First-principles data

compound & symmetry & functional & result \\
\hline
intermetallic Mg₂Pd₄Cu₃ & C2/m & DFT (r2SCAN) & C44 67.2 GPa; C55 38.6 GPa; C66 65.2 GPa; C15 33.1 GPa; C25 -3.8 GPa; C35 -19.9 GPa \\
CuPt-type InGaAs₂ & - & r2SCAN+rVV10 & hole effective mass mh* in the (001) plane 0.25 mₑ; effective hole mass along the crystallographic c axis 1.0 mₑ \\
intermetallic Sc₇Mg₂Co₂ & Imm2 & DFT (r2SCAN) & magnetic Curie temperature 190 K; TMF 323 K; Weiss temperature θW 323 K; magnon bandwidth W 284 meV \\
La₃Ni₂Cu₂Ge₂Si₂ & Immm & DFT (r2SCAN) & average Bader volume of La 21.6 Å^3; average Bader volume of Ni 18.0 Å^3; average Bader volume of Cu 14.6 Å^3; average Bader volume of Ge 23.2 Å^3; average Bader volume of Si 18.3 Å^3 \\